First-principles data

* Ag7Cu in Fm-3m: SG4 K0 121 GPa
* trigonal Zn3Hg3Se5Te in P3m1: SG4 K0 53 GPa
* orthorhombic Mg5TeSe4 in Immm: MACE-MPA-0 (machine-learned potential) K0 58 GPa
* trigonal CrVZrN3 in P3m1: DFT-PBEsol K0 276 GPa
* monoclinic NbMo in C2/m: DFT-HSE06 K0 231 GPa
* rhombohedral Rb4PtAs2 in R-3m: DFT (LDA) K0 22 GPa
* orthorhombic HfRuNiSi2 in Cccm: SevenNet-l3i5 (machine-learned potential) K0 178 GPa
* tetragonal Y2TiNiSi2 in P-4m2: PET-OMat-S (machine-learned potential) K0 97 GPa
* CuTlSeS in P-4: PET-MAD-S 1.6 (machine-learned potential) K0 62 GPa
* orthorhombic Ti5TaRu6 in Cmmm: PET-OMat-S (machine-learned potential) K0 211 GPa
* cubic LiZrRhPb in F-43m: optB88-vdW K0 111 GPa
* cubic FeCo2Pb in Fm-3m, on the lattice of FeCo2Ga: DFT-r2SCAN K0 376 GPa
* rhombohedral MgSc2HfO6 in R-3: DFT-PBEsol K0 125 GPa
* tetragonal Ti4PdCu in P4/mmm, on the lattice of Zr4PdCu: SevenNet-l3i5 (machine-learned potential) K0 38 GPa
* orthorhombic Cd3STe2 in Imm2: DFT-r2SCAN K0 46 GPa
* PbHg3S4 in P-43m: DFT-HSE06 K0 52 GPa